{"compound": "AgPS", "space_group": "Pnma", "method": "PET-OMat-S (machine-learned potential)", "lowest zone-centre optic mode frequency (negative when imaginary) [cm⁻¹]": 21.07}
{"compound": "trigonal MgZn2S2Se", "space_group": "P3m1", "method": "PET-MAD-S 1.6 (machine-learned potential)", "single-crystal elastic constant C44 [GPa]": 23.40, "ν_VRH": 0.311, "polycrystalline longitudinal elastic wave velocity v_l [km s⁻¹]": 5.140, "isotropic aggregate V_S [km s⁻¹]": 2.693, "Debye characteristic temperature from elastic data [K]": 321.8}